First-principles data

monoclinic Ca2MgO6Ru (No. 14) by r2SCAN → elastic tensor component C11 236 GPa, elastic tensor component C12 105 GPa, elastic tensor component C13 101 GPa, elastic tensor component C22 236 GPa, elastic tensor component C23 101 GPa, elastic tensor component C33 250 GPa
MgPd2Al3 (P6/mmm) by r2SCAN → elastic tensor component C11 189 GPa, elastic tensor component C12 77.1 GPa, elastic tensor component C13 69.6 GPa, elastic tensor component C33 235 GPa, elastic tensor component C44 54.9 GPa
ScTiTa2C4 (P2/m) by r2SCAN → elastic tensor component C46 10.6 GPa
Ru6Al5As (Immm) by r2SCAN → elastic tensor component C44 123 GPa, elastic tensor component C55 118 GPa, elastic tensor component C66 121 GPa
Th3P4-type Sb4Th3 by r2SCAN+rVV10 → elastic tensor component C11 155 GPa, elastic tensor component C12 49.7 GPa, elastic tensor component C44 43.2 GPa
orthorhombic CrNi2Se4 (No. 74) by r2SCAN → elastic tensor component C11 122 GPa, elastic tensor component C12 47.6 GPa, elastic tensor component C13 46.9 GPa, elastic tensor component C22 121 GPa, elastic tensor component C23 56.2 GPa, elastic tensor component C33 117 GPa
rhombohedral BaC2O6Zn (No. 148) by r2SCAN → elastic tensor component C11 175 GPa, elastic tensor component C12 88.1 GPa, elastic tensor component C13 56.3 GPa, elastic tensor component C33 74.0 GPa, elastic tensor component C44 20.1 GPa, elastic tensor component C14 10.6 GPa
tetragonal CSi2W2Y (No. 123) by r2SCAN → elastic tensor component C11 458 GPa, elastic tensor component C12 82.8 GPa, elastic tensor component C13 105 GPa, elastic tensor component C33 313 GPa, elastic tensor component C44 75.1 GPa, elastic tensor component C66 77.9 GPa
monoclinic KP2SbSe6 (No. 4) by r2SCAN+rVV10 → elastic tensor component C44 16.7 GPa, elastic tensor component C55 13.0 GPa, elastic tensor component C66 10.4 GPa, elastic tensor component C15 2.0 GPa, elastic tensor component C25 -0.5 GPa, elastic tensor component C35 2.7 GPa
orthorhombic AlRh2Si (No. 63) by r2SCAN → elastic tensor component C11 331 GPa, elastic tensor component C12 94.3 GPa, elastic tensor component C13 135 GPa, elastic tensor component C22 341 GPa, elastic tensor component C23 180 GPa, elastic tensor component C33 410 GPa
tetragonal As3Cd4Cs (No. 123) by r2SCAN+rVV10 → elastic tensor component C11 78.7 GPa, elastic tensor component C12 17.3 GPa, elastic tensor component C13 18.4 GPa, elastic tensor component C33 43.5 GPa, elastic tensor component C44 14.5 GPa, elastic tensor component C66 17.6 GPa
tetragonal GaIr2Y3 (No. 123) by r2SCAN → elastic tensor component C11 133 GPa, elastic tensor component C12 120 GPa, elastic tensor component C13 82.1 GPa, elastic tensor component C33 126 GPa, elastic tensor component C44 52.7 GPa, elastic tensor component C66 56.0 GPa
monoclinic B2H4Li2O8 (No. 14) by r2SCAN+rVV10 → elastic tensor component C46 -4.3 GPa
triclinic C18H20Cu2I2N2O4S2 (No. 2) by r2SCAN+rVV10 → elastic tensor component C45 1.7 GPa, elastic tensor component C46 0.6 GPa, elastic tensor component C56 -0.5 GPa
α-beryllium hydride by r2SCAN → elastic tensor component C44 33.5 GPa, elastic tensor component C55 14.7 GPa, elastic tensor component C66 25.0 GPa
FeCoSi2 (Cm) by r2SCAN → elastic tensor component C46 -2.9 GPa
ErV2Ga4 (I4/mmm) by r2SCAN → elastic tensor component C11 207 GPa, elastic tensor component C12 89.2 GPa, elastic tensor component C13 40.7 GPa, elastic tensor component C33 193 GPa, elastic tensor component C44 65.1 GPa, elastic tensor component C66 106 GPa
monoclinic O3SbSc (No. 15) by r2SCAN → elastic tensor component C11 161 GPa, elastic tensor component C12 24.8 GPa, elastic tensor component C13 59.2 GPa, elastic tensor component C22 101 GPa, elastic tensor component C23 40.4 GPa, elastic tensor component C33 195 GPa
Ta4SiC2 (Cmcm) by r2SCAN → elastic tensor component C44 100 GPa, elastic tensor component C55 174 GPa, elastic tensor component C66 195 GPa
triclinic C7H8O2S (No. 2) by r2SCAN+rVV10 → elastic tensor component C44 12.2 GPa, elastic tensor component C55 12.6 GPa, elastic tensor component C66 8.0 GPa, elastic tensor component C14 3.3 GPa, elastic tensor component C15 -4.3 GPa, elastic tensor component C16 -1.2 GPa
rhodonite (MnSiO3) (P-1) by r2SCAN+U → elastic tensor component C44 51.9 GPa, elastic tensor component C55 43.2 GPa, elastic tensor component C66 39.7 GPa, elastic tensor component C14 7.9 GPa, elastic tensor component C15 14.0 GPa, elastic tensor component C16 10.1 GPa
monoclinic CoPt5 (No. 12) by r2SCAN → elastic tensor component C44 67.2 GPa, elastic tensor component C55 102 GPa, elastic tensor component C66 107 GPa, elastic tensor component C15 -13.3 GPa, elastic tensor component C25 8.9 GPa, elastic tensor component C35 5.5 GPa
monoclinic Ag2AuCa8 (No. 12) by r2SCAN → elastic tensor component C11 39.7 GPa, elastic tensor component C12 14.3 GPa, elastic tensor component C13 16.4 GPa, elastic tensor component C22 37.4 GPa, elastic tensor component C23 25.7 GPa, elastic tensor component C33 28.4 GPa
La2Ag3Zn (Cm) by r2SCAN → elastic tensor component C46 2.0 GPa